With r2SCAN meta-GGA, we obtain for a pair made of an In atom occupying a Sn lattice site and a F atom occupying an O lattice site in cassiterite (SnO₂) (charge 0) (remark: such values missed their lab check, which had only other elements) an initial-state Sn 3d core-level binding energy shift relative to the pristine crystal for an atom 2.6 Å from the defect center of 0.27 eV, an initial-state Sn 3d core-level binding energy shift relative to the pristine crystal for an atom 3.0 Å from the defect center of 0.35 eV and an initial-state Sn 3d core-level binding energy shift relative to the pristine crystal for an atom 4.1 Å from the defect center of -0.26 eV. With TASK on r2SCAN geometries, we obtain for ZnO (space group P63mc) doped with 1.2×10²¹ cm⁻³ In (2.78% of the Zn sublattice) (periodic array of neutral dopants, at the undoped r2SCAN lattice, no spin-orbit coupling) (remark: the same calculation in HSE06 missed its lab check) an electron optical mass parallel to c for the rigid-band host at equal carrier concentration of 0.447 mₑ and a m_opt,⊥c (undoped host, RBA, matched electron concentration) of 0.467 mₑ. Calculations on the gas-phase reaction Ru(EtCp)(dmpd) + H2 → Ru(dmpd)H + EtCpH (dmpd: 2,4-dimethylpentadienyl) with r2SCAN-D4//PBE0-D3(BJ) (remark: not checked against measurements) yield a ΔrH(298 K) of 286.7 kJ/mol. Calculations on dissociative ionization of gas-phase TeOF by electron impact to give TeF⁺ + O + 2e⁻ with PBE0-D3(BJ)//ωB97X-D3(BJ) (remark: not checked against measurements) yield an Eth (thermochemical, 0 K) of 13.00 eV.